{"compound": "monoclinic Zr5N3", "space_group": "C2/c", "method": "DFT-r2SCAN", "calculated band gap [eV]": 0.00}
{"compound": "Y2P4O13", "space_group": "C2221", "method": "r2SCAN+rVV10", "formation energy [eV/atom]": -2.94}
{"compound": "CaTa11Si24", "space_group": "C2", "method": "DFT-r2SCAN", "density [g/cm³]": 8.49, "energy above competing phases [meV/atom]": 82, "cohesive energy [eV/atom]": 5.98, "states at Fermi level [per eV per atom]": 0.24}
{"compound": "SrCu4In2", "space_group": "I4/mcm", "system": "(100) surface", "method": "DFT-r2SCAN", "adsorption energy of whole CH4 in r2SCAN [eV]": -0.18}